Ti2Au2C [R-3m], (10-11) surface, 10.5 Å film by HISS -> work function 3.76 eV
Nb5S2 [I4/mmm], neutral O in an interstitial position, 35-atom cell, Nb-rich by BEEF-vdW (remark: doubtful: it includes the strain energy of another functional's geometry) -> formation energy -2.65 eV
Ag2FeLa5 (010) surface [Pbam], 12.2 Å film by HISS+SOC -> computed band gap 0.00 eV
AuBa2P (11-20) surface [R3m], 9.1 Å film by BEEF-vdW -> computed band gap 0.55 eV
perovskite calcium iridate (001) surface, 5.3 Å film by GGA-PBEsol -> work function 4.40 eV
CuFrO (100) surface [Cmcm], 6.1 Å film by r²SCAN+D4 -> electron affinity 1.00 eV
SrBaNH [Cm] by HSE (remark: doubtful: it includes the strain energy of another functional's geometry) -> energy of mixing from Ba2NH and Sr2NH in the P-3m1 structure 4.933 meV/atom
Cu2SiS3 [Cmc21], Cd substituting for Cu, 1 in 12 by GGA-PBEsol -> computed widest gap near the Fermi level 0.562 eV, computed gap between filled and empty levels 0.000 eV [experiment: undoped Cu2SiS3 (phase not stated): band gap 2.56 eV]
GaIn5Y6 [C2/m], neutral Y vacancy (next to 1 Ga, 7 In and 6 Y), 36-atom cell, from the pure elements by r²SCAN -> formation energy 1.41 eV
chalcopyrite-type CuPN2, substitutional Ni impurity at the P site, 1 in 8 by HSE12 (remark: doubtful: the moment doesn't fit the electron count, so bands are partly filled on this k-mesh) -> computed widest gap near the Fermi level 1.392 eV, computed gap between filled and empty levels 0.000 eV, net spin moment of the cell 2.5 μB, largest spin moment on one atom 1.748 μB
B33 PtHf [Cmcm], neutral Pt vacancy, 24-atom cell by r²SCAN+SOC -> density of states within about 0.4 eV of the Fermi level 0.530 states/eV per atom
Ti2BN (001) surface [Cmcm], 6.0 Å film by HSE -> computed band gap 0.00 eV
magnesium acetylide [P4_2/mnm], substitutional Te impurity at the Mg site, 25% Te by mTASK -> computed widest gap near the Fermi level 0.419 eV, computed gap between filled and empty levels 0.419 eV
Pd6ZnIn5 [C2/m], (010) surface, 13.7 Å film by HISS -> computed band gap 0.00 eV
beta-AuTi3, substitutional Pd impurity at the Ti site, 1 in 24 by r²SCAN -> density of states within about 0.4 eV of the Fermi level 0.954 states/eV per atom
AlCo3Zr2 (10-10) surface [P6_3/mmc], 4.4 Å film by r²SCAN+rVV10 -> density of states within about 0.2 eV of the Fermi level 0.924 states/eV per atom, spin polarisation near the Fermi level -22.69 %, largest spin moment on one atom 1.884 μB
ordered W0.25Mo0.75S1.5Te0.5 [P-6m2], neutral S vacancy (site 1 of 3), 36-atom cell, from the pure elements by rVV10 -> formation energy 3.21 eV
ordered Hf0.5Zr0.5As0.5P0.5 (11-20) surface [P-3m1], 3.7 Å film by r²SCAN -> density of states within about 0.2 eV of the Fermi level 0.451 states/eV per atom
Al3Cr [I4/mmm], substitutional Sb impurity at the Cr site, 1 in 8 by r²SCAN -> lattice constant a 3.897 Å, lattice constant c 8.061 Å, mean distance from the doped site to its 12 nearest neighbours 2.902 Å, change in volume per atom 4.171 %
NiIrBaSi2 [I-4m2], substitutional Ag impurity at the Ir site, 1 in 5 by r²SCAN -> lattice constant a 4.087 Å, lattice constant c 12.20 Å, mean distance from the doped site to its 4 nearest neighbours 2.428 Å, change in volume per atom 0.958 %
RuOs3Ti2Si2 [Pn-3m] by WC -> computed band gap 0.00 eV
Sn4FeMn (100) surface [I422], 9.7 Å film by HISS -> density of states within about 0.2 eV of the Fermi level 0.357 states/eV per atom, spin polarisation near the Fermi level -13.41 %, largest spin moment on one atom 4.207 μB
lutetium scandate [P6_3/mmc], substitutional La impurity at the Sc site, 1 in 6 by HSE -> computed widest gap near the Fermi level 4.760 eV, computed gap between filled and empty levels 4.760 eV
ScMnRh2 [P4/mmm] by GGA-PBEsol -> density of states within about 0.4 eV of the Fermi level 0.512 states/eV per atom, spin polarisation near the Fermi level 45.40 %, largest spin moment on one atom 3.663 μB
ordered V3Sn0.5Ge0.5 [Pm-3], substitutional Ga impurity at the Sn site, 1 in 4 by r²SCAN+SOC -> substitution energy -0.62 eV
SrCaNF [R3m], (11-20) surface, 10.8 Å film by r²SCAN -> ionization potential 2.70 eV
LaBaNO [R3m], neutral Li in an interstitial position, 28-atom cell, from the pure elements by HSE (remark: doubtful: it includes the strain energy of another functional's geometry) -> formation energy 1.24 eV
ordered Sn0.25Si0.75 [P3m1], neutral Sn vacancy (site 1 of 3), 36-atom cell by SOGGA11 -> density of states within about 0.4 eV of the Fermi level 0.229 states/eV per atom
chalcopyrite silver aluminum telluride by MS1 -> computed widest gap near the Fermi level 1.568 eV, computed gap between filled and empty levels 1.568 eV [experiment: band gap 2.27 eV]
CoRh2Hf3 [P4/mmm] by PET-OMat-S (machine-learned potential) -> bulk modulus 170 GPa
Al3PdNb2 [P6_3/mmc], substitutional Hf impurity at the Nb site, 1 in 12 by PET-MAD-S 1.6 (machine-learned potential) -> substitution energy -0.15 eV
SnAu9 (100) surface [C2/m], 9.3 Å film by HSE -> computed band gap 0.00 eV